When boron interstitial at the coincident-site interface joining IrAl(110) to the O-terminated α-quartz-type SiO₂(0001) face (area per solute 1.27 nm², supercell with 10:6 surface cells, rotation angle 0°, in-plane strains in SiO₂ of 1.4% and -0.6%) is calculated with DFT-PBEsol (remark: the same calculation in r2SCAN missed its lab check; an idealized interface, with no sites tried inside the SiO2; the partner has distorted; the conductor would break within itself first; the fracture surfaces are metastable; the bare oxygen-rich face may have a lower form), the ΔW_sep per solute atom (Rice-Wang), solute on the IrAl fracture surface, negative for embrittlement is 0.85 eV.
We ran DFT-r2SCAN on an O atom (bonded to 3 In at 2.08 to 2.17 Å) in amorphous In-Ga-Zn oxide (In:Ga:Zn = 5:1:3) (defect-free, quenched sample 6) (remark: such values missed their lab check; a learned potential made the glass) and found that its ¹⁷O quadrupolar coupling constant C_Q is 4.92 MHz and its asymmetry parameter of the nuclear quadrupole interaction is 0.51.
When a Zn atom (bonded to 3 O; to 4 O without the defect; 1.65 Å from the defect) at an O vacancy holding one H (charge -1; as H on metal; the missing O was bonded to 4 Zn; nearest metals Zn at 1.6 Å, Zn at 1.7 Å, Zn at 1.7 Å, Zn at 2.2 Å and Zn at 3.5 Å) in amorphous GaZnO_x (Ga/Zn = 1/5) is calculated with DFT-r2SCAN (remark: not checked against measurements; a learned potential made the glass; metals trap two of the electrons, and in HSE06 such forms are almost never as stable as charge +1; without the cell's charged background, about 0.2 eV higher per unit of positive charge; with the core hole its sign may differ), the initial-state contribution to the Zn 1s binding energy shift from the average over Zn atoms in the defect-free film is 0.78 eV and the initial-state Zn 1s core-level binding energy shift relative to the same atom in the defect-free structure is 0.67 eV.
When the reactant complex of the gas-phase abstraction Ti(CH3CH(CH3)O)4 + H → Ti(CH3CH(CH2)O)(CH3CH(CH3)O)3 + H2 (doublet state) is calculated with PBE0-D3(BJ)//ωB97X-D3(BJ) (remark: not checked against measurements), the enthalpy change from the free reactants at 298 K is -2.2 kJ mol⁻¹.
We ran optB88-vdW//rev-vdW-DF2 on Ni(CO)₄/Si-covered δ-Ni₂Si(100) (b < a < c, Ni-terminated, 13.4 Si/nm²) (supercell area of 1.05 nm²) (remark: the same calculation in rev-vdW-DF2 missed its lab check on clean surfaces; the surface itself rearranges; an adsorbed state may be short-lived; it may split as it lands) and found that its shift in adsorption energy vs. the clean surface (positive if weaker) is 0.95 eV.
We ran DD-r2SCAN on Ca on Al's site next to Ge on Al's site in α-Al2O3 (R-3c) (in its lowest form at each charge) (remark: not checked against measurements) and found that its (+1/0) CTL above the VBM is 1.64 eV, its ∂(ε(+1/0) − E_VBM)/∂P is -4 meV/GPa and its d[EC − ε(+1/0)]/dP is 54 meV/GPa.
We ran LDA + Landauer transport on the Mn_Al defect at the Σ9 (221)[11̄0] symmetric tilt GB in CsCl-type RuAl (3.75 at/nm² of solute) (remark: the same calculation in r2SCAN missed its lab check on pure metals' clean boundaries; the solute hardly binds there; the solute's site lies off the boundary plane; what a magnetic solute adds depends strongly on the functional; may not be converged) and found that its solute contribution to the specific grain boundary resistance is 0.309 fΩ m², its specific resistance is 1.13 fΩ m², its ⟨R⟩, average electron reflection probability is 60.8 % and its Landauer conductance divided by cross-sectional area is 0.5404 ×10¹⁵ S/m².
When Ni incorporated on the Si sublattice in orthorhombic iridium monosilicide (Pnma, orthorhombic) is calculated with optB86b-vdW on r2SCAN geometries (remark: not checked against measurements), the defect formation energy of dissolved Ni, chemical potentials fixed by bulk Ni and bulk Si is 2.66 eV.